When Si substituting for Al in SrGa2Al (space group Pnma) (1 in 8) is calculated with r2SCAN, the density of states within about 0.4 eV of the Fermi energy is 0.259 states/eV per atom.

When tetragonal Ca₂MgZnN (space group P4/mmm) is calculated with r2SCAN, the mean atomic volume is 20.4 Å³ per atom.

When neutral Ca on the Sn site (next to 8 Ca and 2 Sn) in monoclinic Ca₄MgSn₃ (space group C2/c) (32-atom simulation cell) is calculated with r2SCAN (remark: doubtful), the density of states within about 0.4 eV of the Fermi energy is 0.225 states/eV per atom.

When a (0001) thin film of Pt₃Au₂ (~12 Å thick ({111} of the parent cubic lattice), outermost Pt replaced by Cu) is calculated with PBEsol+SOC, the density of states within about 0.2 eV of the Fermi energy is 0.390 states/eV per atom.

We ran PBEsol on monoclinic Ba₂Sr₃CaO₆ (space group C2) (remark: doubtful) and found that its hole eff. mass (directional harmonic avg.) is 1.510 m₀.

When HfNiAl5 (space group P4/mmm) is calculated with LDA, the calculated Eg is 0.00 eV.

When orthorhombic MgPb₂Sn₂Se₅(010) (space group Imm2) (t_film = 12.0 Å) is calculated with HSEsol, the calculated Eg is 1.08 eV.

When orthorhombic Mg₂CdY₃PtCu₂ (space group Amm2) is calculated with PBEsol, the density of states within about 0.4 eV of the Fermi energy is 0.849 states/eV per atom and the mixing energy relative to Mg₃Y₃PtCu₂ and Cd₃Y₃PtCu₂ in the P6̄2m structure is -7.562 meV atom⁻¹.

When rhombohedral B₄PAs₂Sb(112̄0) (space group R3m) (t_film = 3.4 Å) is calculated with MVS, the VBM depth below vacuum is 5.77 eV.

We ran LDA on orthorhombic MgRuGa(100) (space group Amm2) (t_film = 14.7 Å) and found that its density of states within about 0.2 eV of the Fermi energy is 0.471 states/eV per atom.

When In substituting for Ga in LaAuGa2 (space group R-3m) (1 in 16) is calculated with r2SCAN, the lattice parameter a is 4.373 Å, the unit-cell edge length c is 16.29 Å, the average distance from the dopant site to its 10 nearest neighbors is 3.069 Å and the volumetric strain based on volume per atom is 1.199 %.

We ran r2SCAN on substitutional Ge on the As site in monoclinic Sr₂Ni₂As₂N (space group C2/m) (1 of 8 replaced) and found that its lattice parameter a is 11.63 Å, its unit-cell parameter b is 3.973 Å, its unit-cell edge length c is 7.062 Å, its average distance from the dopant site to its 3 nearest neighbors is 2.354 Å and its volumetric strain based on volume per atom is 0.126 %.

We ran WC on a neutral In-on-Pt antisite in SrMg2PtIn (space group I4mm) (25-atom cell) and found that its density of states within about 0.4 eV of the Fermi energy is 0.524 states/eV per atom.

We ran PBEsol on a (100) thin film of CoPt₂Ni₄ (around 8 Å in thickness, indices relative to the ordered structure's axes) and found that its magnetic moment is 0.80 Bohr magnetons per atom.

When tetragonal CaZn₂Al₂(110) (space group P4/nmm) (t_film = 6.2 Å) is calculated with r2SCAN (remark: doubtful), the density of states within about 0.2 eV of the Fermi energy is 0.487 states/eV per atom.

When tetragonal BaMgAgGe₂ (space group I4̄m2) is calculated with PBEsol, the lowest zone-center optical phonon frequency (negative if imaginary) is 72.14 1/cm.